HSE06+D3(BJ) predicts that monoclinic C7H4Cl2O [P21] has a calculated smallest valence-to-conduction band gap at the same k-point of 3.715 eV.
DFT-PBEsol gives SrCu [R-3m] (+1.5% biaxial strain in the (0001) plane) a V/N of 30.2 Å³/atom.
MS1 predicts that orthorhombic Mo3Au5 [Cmmm] has a density of states N(E) averaged over approximately EF ± 0.2 eV of 0.945 states/eV per atom.
MACE-MPA-0 (machine-learned potential) predicts that monoclinic CrAuTe4 [P2/m] has a V/N of 28.8 Å³/atom.